Q: What does r²SCAN+rVV10 give for a substitutional vanadium impurity at the tantalum site in Cr1 Mn3 Ta2 (space group R$\bar{3}$m) (1 out of 8) (remark: doubtful)?
A: The D(E) averaged from about 0.4 eV below to about 0.4 eV above E$_F$ is 0.752 states/eV per atom, the DOS spin polarization near E$_F$ is 25.31 %, the net spin magnetic moment per cell is 18.18 μB and the max. atomic spin moment m$_s$ is 2.291 μB.

Task: estimate the r²SCAN result for Ba3 Bi1 Cl3 Sb2 Sr3 (space group Cm) (remark: doubtful).
Answer: m$_e$* 0.45 m_e